surface-hydroxylated m-ZrO2(-111) (4.5 OH_br/nm²), surface Zr atom (bonded to 6 O, and to Cl of the adsorbate; 1.5 Å below the adsorbate-free surface's top heavy atom) beside reacted SiMe3Cl (split into C3H9Si (on O) and Cl (on Zr)), adsorption density 0.75 nm⁻² by HSE06 ΔSCF on r2SCAN+rVV10 geometries (remark: its lab check passed, but had no case like this; its calibration, in a metal, may not carry over; other products may be lower; less sure for a transition metal in a compound) -> Zr 3d5/2 core-level binding energy (CLBE, from the surface's pre-adsorption vacuum level, aligned to one measured peak) 185.84 eV